First-principles data

When monoclinic Bi2ScSe4Br [C2/m] (temperature: 300) is calculated with Boltzmann equation in PET-MAD, on a structure that the potential relaxed and DFT didn't, the κ_C/(κ_P + κ_C) at room temperature (phonon BTE, ML potential) is 10 %, the relative contribution of four-phonon processes to the scattering of heat-carrying modes at room temperature, from the Boltzmann transport equation with a machine-learned potential is 19 % and the mean free path above which phonons carry half of the heat at room temperature (Boltzmann transport, machine-learned potential) is 4.9 nm.

When Al4SnS4 [Pa-3] is calculated with DFT (r2SCAN), the ρ is 2.88 g cm⁻³, the ΔE vs. competing phases is -26 meV atom⁻¹ and the cohesive energy per atom is 4.22 eV atom⁻¹.